DFT results

When Fe0.4Ni0.6 (alloy, Fm-3m) is measured, the saturation moment per atom is 1.45 μB. GGA-PBEsol gives Fe2Ni3 (#71) a magnetic moment of 1.45 μB/atom.
PBEsol+D3 gives a (11-20)-oriented MgGeN2 surface (#156) (6.4 Å thick layer) a surface energy of 1.55 J/m2.